Computed values

Q: What does PBEsol on rescaled r²SCAN geometries give for a free-standing (100) nanofilm (thickness 1.1 nm) of Mo (Im-3m, #229) (7 atomic layers, with 10.1 N atoms/nm² adsorbed in an ordered layer on the top face)?
A: The maximum atomic magnetic moment is 0.23 Bohr magnetons, the minimum local magnetic moment (negative if antiparallel to the largest) is -0.01 Bohr magnetons and the sum of local magnetic moments per 8-atom cell is 0.25 Bohr magnetons.